{"formula": "non-crystalline In–Ga–Zn oxide with [In]:[Ga]:[Zn] = 1:4:1", "case": "hydroxyl's H at interstitial H (charge -1; with two electrons trapped on metals)", "xc": "DFT-r2SCAN", "remark": "such values missed their lab check, which had only other elements; a learned potential made the glass; some sites may ionize in a larger cell; some sites aren't minima in HSE06; most sites include a lasting rearrangement of the glass; most sites are probably less stable than at charge +1", "mean magnitude of the ²H quadrupolar coupling constant C_Q over the 4 sites whose O is bonded to 1 In and 2 Ga [MHz]": 0.223, "size of the quadrupole coupling C_Q of ²H (mean over the 4 sites where its O is bonded to 1 In, 1 Ga and 1 Zn) [MHz]": 0.268}